| Formula | Symmetry | System | Method | Remark | Result |
|---|---|---|---|---|---|
| Ru-on-Ru(0001) thermal ALD with the Ru(acac)2(CO)2 half-cycle followed by the O2 half-cycle | - | doses: 10 Pa for 2 s then 100 Pa for 10 s, with 5 s purges, acac: acetylacetonate | a mean-field microkinetic model on optB88-vdW//rev-vdW-DF2 (worse than guessing on published processes) | this model missed its lab check; the model has no sink for the precursor's carbon, so any that stays limits growth; no growth of Ru, with solid RuO2 favoured; that may be false, as this functional puts deposition too far uphill | net Ru growth per cycle (100 °C) 0.00 atoms/nm² |
| amorphous AlOF | - | reaction AlH* + 2 F* → Al vacancy + AlHF2(g) at a top Al atom (originally bonded to 4 F and 2 O), in a rebuilt form of the surface, 1.39 nm² cell | ωB97M-V//r²SCAN+rVV10 | not checked against measurements; one site of one small amorphous model | desorption energy of the etch product 5.03 eV |
| gaseous MoOCl(OiPr)⁻ | - | doublet, anion of: chloro(isopropoxo)oxomolybdenum | ωB97M-V//ωB97X-D3(BJ) | - | electronic energy of the quartet relative to the doublet 0.33 eV |
| gaseous Cu(acac)(SMe2) | - | name: (acetylacetonato)(dimethyl sulfide)copper | ωB97M-V//ωB97X-D3(BJ) | not checked against measurements; the double hybrid and the other functionals disagree | vertical ionization energy 7.27 eV; adiabatic ionization energy 6.71 eV |
| N on O's site in amorphous In-Ga-Zn oxide (In:Ga:Zn = 3:1:2) | - | at an O site originally bonded to Zn at 1.93 Å, In at 2.17 Å, Zn at 2.22 Å, In at 2.26 Å | r²SCAN | a learned potential made the glass; not checked against measurements, and a related check on crystals missed; a single hole may be bound too weakly; one site in one model | effective correlation energy U 0.39 eV |
| gas-phase reaction Ru(C4H6)(CO)3 → Ru(C4H6)(CO)2 + CO | - | C4H6: butadiene | CCSD(T)//PBE0-D3(BJ) | - | bond dissociation enthalpy at 298 K 163.7 kJ/mol |
| H interstitial in amorphous In-Ga-O (In:Ga = 1:5) | - | 180-atom cell, configuration 3 | r²SCAN | a learned potential made the glass; not checked against measurements | mean energy over all O sites, relative to the most stable form found (charge +1) 1.28 eV; standard deviation of the energy over all O sites (charge +1) 0.42 eV |
| amorphous SiOₓ with x = 1.75 (modelled as Si40O70) | - | reaction Si-O + HF → Si-F + H-O of one molecule with one Si-O bond, at one 1.62 Å bond picked as typical, with the attacked Si bonded to 4 O, and the leaving O to 2 Si at an angle of 125° to the bond, at the transition state | r²SCAN+rVV10 | the glass is a bond-switching model; the attacked bond doesn't fully break | imaginary wavenumber with the rest of the glass held still 491 cm-1; distance from the attacked Si to the leaving O 1.77 Å; distance from the attacked Si to the molecule's F 1.96 Å; distance from the molecule's F to the transferred H 1.21 Å; distance from the leaving O to the transferred H 1.16 Å |
| gaseous Cu(acac)(OH2) | - | name: (acetylacetonato)(aqua)copper | r²SCAN-D4//ωB97X-D3(BJ) | not checked against measurements | adiabatic electron affinity (the anion is in loosely held pieces) 0.23 eV; anion vertical detachment energy (the anion is in loosely held pieces) 1.56 eV |
| Si2H6 precursor or reactant on a dried a-SiO2 film surface with strained, exposed Si and 1.4 free OH/nm² | - | adsorbed as the whole molecule, 0.69 per square nanometre | r²SCAN+rVV10 | one small patch, and a learned potential made the glass; the surface is metastable, as it has a lower form; at best metastable, as a reacted form is lower in r2SCAN+rVV10 | shortest nonbonded distance from adsorbate Si to surface O 3.24 Å; largest change in Si-H bond length on adsorption 0.007 Å; largest change in Si-Si bond length on adsorption 0.003 Å |
| surface decomposition of Mo(CH2CCH2)* to Mo* + CH2CCH2* over Mo(321) | - | - | rev-vdW-DF2 | this method puts whole depositions too far uphill | reaction energy (each species adsorbed separately) 0.01 eV |
| single Mo adatom on Pd-substituted Cu(100) (Pd in 1/4 of the top layer) | - | - | transition-state theory on r²SCAN+rVV10 | not checked against measurements; the added element's arrangement is assumed | rate per path of hopping in the easiest direction (25 °C) 68000 s⁻¹; rate per path of hopping in the easiest direction (100 °C) 2.3e+06 s⁻¹; rate per path of hopping in the easiest direction (250 °C) 1.3e+08 s⁻¹; rate per path of hopping in the easiest direction (400 °C) 1.2e+09 s⁻¹ |
| zircon-type hafnium silicate | - | vacancy on the O sublattice next to a vacancy on the O sublattice (V_O–V_O), charge +1, spin 1/2, about C2v symmetry, nucleus: O with 1 Si at 1.65 Å and 2 Hf at 2.10 to 2.25 Å, 3.81 Å from the atom with the most spin, mean of 2 alike | PBEsol on HSE06 geometries | the sign means little, as η is near 1 | quadrupole coupling eQVzz/h of ¹⁷O 3.14 MHz |
| bare W(110) | - | C atom (bonded to H and 2 C, and to W of the surface; C-C 1.43 to 1.46 Å, C-surface W 2.52 Å; one of 3 alike) of intact adsorbed benzene, coverage 0.88 per nm² | r²SCAN ΔSCF on r²SCAN+rVV10 geometries | not checked against measurements | core-level C 1s binding-energy shift (relative to C bonded to H and 2 C in gaseous C6H6, after adding the adsorbate-free surface's work function) -0.88 eV; initial-state part of the C 1s shift (relative to C bonded to H and 2 C in gaseous C6H6, after adding the adsorbate-free surface's work function) 2.06 eV; final-state (screening) part of the C 1s shift (relative to C bonded to H and 2 C in gaseous C6H6, after adding the adsorbate-free surface's work function) -2.94 eV |
| second intermediate in the aqueous cleavage of the Ge-O bond of Ge(OH)2F-OSiH3 (a cluster model of SiGe's oxide) by H3PO4 | - | 3 further explicit waters, etchant at 1 mol/L, associative path; at this point: adduct | B3LYP-D4/C-PCM | - | Ge-O distance (bond to the leaving group) 1.981 Å |
| Nb_W–H_ad complex in free-standing monolayer 2H-WS2 | - | - | r²SCAN+rVV10 with spin–orbit coupling | the same atoms are lower as another defect; such values missed their lab check | transition level above valence band (0/-1) 1.87 eV; transition level below conduction band (0/-1) -0.16 eV; transition level relative to the vacuum level (0/-1) -3.86 eV |
| freestanding anatase (I41/amd) TiO2 (112) slab with 10 cation layers | - | pristine surface | one-shot HSE06 on r²SCAN+rVV10 orbitals and geometries | not checked against measurements; these methods wrongly put other TiO2 phases below rutile | energy relative to the bulk rutile (P42/mnm) phase 65.6 meV per cation; energy of the crystal that it was cut from relative to the bulk rutile (P42/mnm) phase -90.5 meV per cation |
| helium–silver neutral-atom pair in isolation | - | lowest electronic state found, unrestricted calculation | scalar-relativistic r²SCAN | - | expectation value of S² (1.3 Å apart) 0.75; expectation value of S² (1.4 Å apart) 0.75; expectation value of S² (1.5 Å apart) 0.75; expectation value of S² (1.6 Å apart) 0.75; expectation value of S² (1.8 Å apart) 0.75; expectation value of S² (2 Å apart) 0.75 |
| C54 titanium disilicide | Fddd | B atom occupying a Si lattice site next to a vacancy on the Si sublattice (B_Si–V_Si), at the global minimum of its migration energy profile | r²SCAN | a rival form or path lies close; not checked against measurements | lowest principal value of the elastic dipole (positive if it expands the crystal) -6.8 eV; middle principal value of the elastic dipole (positive if it expands the crystal) -6.6 eV; highest principal value of the elastic dipole (positive if it expands the crystal) -0.4 eV |
| gas-phase dissociative electron attachment e⁻ + RhCp(CO)(PH3) → RhCp(CO)⁻ + PH3 | - | - | PBE0-D3(BJ)//ωB97X-D3(BJ) | not checked against measurements | thermochemical threshold energy at 0 K 0.57 eV |
| amorphous InGaZnO4 (cooled at 3 K/ps) | - | Ga atom (bonded to 4 O; 3.85 Å from the defect) at interstitial H (charge -1; as H on metal; nearest metals Zn at 1.8 Å, Zn at 2.0 Å, Ga at 2.0 Å, Ga at 2.8 Å and Zn at 3.1 Å) | r²SCAN | not checked against measurements; a learned potential made the glass; usually not the lowest form at this charge; without the cell's charged background, about 0.2 eV higher per unit of positive charge; with the core hole its sign may differ | initial-state Ga 1s binding-energy shift (relative to its element's mean in the defect-free film) -0.10 eV; initial-state Ga 1s binding-energy shift (relative to the same atom without the defect) -0.26 eV |
| hexagonal GaN (gallium nitride) | P6_3mc | H_i at the mixed-type threading dislocation (b = a+c), b = 1/3⟨11-23⟩, line direction [0001], slip plane (1-100), lowest-energy core found, one defect every 10.4 Å along the line | HSE06 on r²SCAN geometries | the same calculation in r2SCAN missed its lab check in Si; may not be converged with the cell's size; the clean core glided as it trapped holes | binding energy to the dislocation (positive if they attract, Fermi level 1 eV above the valence band) 2.39 eV; binding energy to the dislocation (positive if they attract, Fermi level 2.79 eV above the valence band) 3.56 eV |
| amorphous In-Zn oxide (In:Zn = 1:2) | - | Zn atom (bonded to 4 O; 3.46 Å from the defect) at interstitial H (charge +1; as a hydroxyl; nearest metals Zn at 2.3 Å, Zn at 2.4 Å, In at 2.4 Å, Zn at 2.4 Å and In at 2.8 Å) | r²SCAN | such values missed their lab check; a learned potential made the glass | quadrupole coupling C_Q of ⁶⁷Zn 33.3 MHz; field-gradient asymmetry η 0.25 |
| gas-phase dissociative ionization e⁻ + Mo(MeCp)(CO)2(NO) → Mo(MeCp)(CO)(NO)⁺ + CO + 2 e⁻ | - | - | ωB97M-V//ωB97X-D3(BJ) | not checked against measurements; far from the other functionals; the double hybrid and the other functionals disagree | thermochemical threshold energy at 0 K 8.94 eV |